Simulation summary

Q: What does HISS give for an O vacancy with 2 neighboring O replaced by 2 N, near the a-La2O3/a-SiO2 interface (d_int = 1.8 Å (in a-La2O3, from interface #1)) (remark: one site in one model; a metastable level in HSE06; involves a charge at which two N have bonded as N2 or its anion; the defect moves or rebonds away from this site; includes a wider rearrangement of the stack; an unsure charge correction; the same calculation in HSE06 missed its lab check)?
A: The transition level above valence band of amorphous La2O3 (+4/+3) is 3.25 eV and the transition level above valence band of amorphous La2O3 (+3/+2) is 3.24 eV.